First-principles data

| compound | symmetry | case | functional | remark | result |
|---|---|---|---|---|---|
| Pb2Ru (1 0 0) surface | P4_2/mnm | 13.5 Å film | PW91 | doubtful: it includes the strain energy of another functional's geometry | surface energy 0.90 J m⁻² |
| ordered CdSe0.25Te0.75 | R3m | indium-on-cadmium substitution (In_{Cd}) (site 1 of 4), 25% In | GGA-PBEsol | - | a-axis length 4.579 Å; unit-cell edge length c 45.16 Å; average nearest-neighbor distance at the 4-coordinate dopant site 2.852 Å; relative change in volume per atom 4.587 % |
| GaIn4P2Sb3 | Cm | - | GGA-PBEsol | - | ρ 5.395 g cm⁻³; nearest-neighbor distance averaged over all atoms 2.561 Å; a-axis length 14.46 Å; b lattice parameter 4.378 Å; unit-cell edge length c 10.71 Å; interaxial angle β in the conventional cell 119.7 degrees |
| NbHfCN | P3m1 | hydrogen-on-nitrogen substitution (H_{N}), 1 in 9 | GGA-PBEsol | - | substitution energy 2.44 eV |